Computed values

Crystal; Symmetry; Method; Alloy formation enthalpy from the P2/m parent compounds Sr2CaPbSe4 and Ba2CaPbSe4 [meV per atom]
PbCaSrBaSe4; P2/m, no. 10; HSE06; 14.18